DFT results

formula; case; functional; remark; result
a-InGaZnO4 obtained at a quenching rate of 270 K ps⁻¹; "In atom (bonded to 5 O; 2.92 Å from the defect) at an O vacancy (charge +2; the missing O was bonded to 2 In and 1 Ga; nearest metals In at 2.6 Å, In at 2.6 Å, Zn at 2.8 Å, In at 2.9 Å and Ga at 3.1 Å)"; HSE06 on r²SCAN geometries; "such values missed their lab check, which had only other elements; a learned potential made the glass"; ¹¹⁵In quadrupolar coupling constant C_Q 487 MHz
non-crystalline In–Ga–Zn oxide with [In]:[Ga]:[Zn] = 3:1:1; "In atom (bonded to 5 O; to 6 O without the defect; 3.09 Å from the defect) at interstitial H (charge +1; as a hydroxyl; nearest metals In at 2.5 Å, In at 2.8 Å, In at 2.9 Å, In at 3.1 Å and In at 3.1 Å)"; DFT-r2SCAN; "such values missed their lab check, which had only other elements; a learned potential made the glass"; "¹¹⁵In quadrupolar coupling constant C_Q 123 MHz; η (EFG) 0.64"
non-crystalline In–Ga–Zn oxide with [In]:[Ga]:[Zn] = 10:1:1; "In atom (bonded to 5 O; 3.73 Å from the defect) at an O vacancy holding one H (charge -1; as H on metal; the missing O was bonded to 4 In; nearest metals In at 1.7 Å, In at 1.9 Å, In at 2.2 Å, In at 3.1 Å and In at 3.7 Å)"; DFT-r2SCAN; "such values missed their lab check, which had only other elements; a learned potential made the glass; it may ionize in a larger cell; metals trap two of the electrons, and in HSE06 such forms are almost never as stable as charge +1"; "¹¹⁵In quadrupolar coupling constant C_Q -98 MHz; η (EFG) 0.61"
amorphous In2O3; In atom (bonded to 5 O at 2.06 to 2.31 Å), defect-free, quenched sample 4; r²SCAN with semicore states; "such values missed their lab check, which had only other elements; a learned potential made the glass"; ¹¹⁵In quadrupolar coupling constant C_Q -184 MHz
non-crystalline In–Ga–Zn oxide with [In]:[Ga]:[Zn] = 2:1:1; "In atom (bonded to 5 O; to 6 O without the defect; 3.67 Å from the defect) at interstitial H (charge -1; as H on metal; nearest metals Zn at 1.6 Å, In at 1.8 Å, In at 3.2 Å, In at 3.4 Å and Ga at 3.5 Å)"; HSE06 on r²SCAN geometries; "such values missed their lab check, which had only other elements; a learned potential made the glass; usually not the lowest form at this charge; includes a lasting rearrangement of the glass"; ¹¹⁵In quadrupolar coupling constant C_Q 373 MHz
amorphous In-Ga-Zn oxide (In:Ga:Zn = 3:1:2); "In atom (bonded to 5 O; 3.93 Å from the defect) at interstitial H (charge -1; as H on metal; nearest metals Zn at 1.7 Å, In at 1.9 Å, Ga at 2.4 Å, Zn at 3.2 Å and In at 3.3 Å)"; HSE06 on r²SCAN geometries; "such values missed their lab check, which had only other elements; a learned potential made the glass; usually not the lowest form at this charge; the sign means little, as η is near 1"; ¹¹⁵In quadrupolar coupling constant C_Q 134 MHz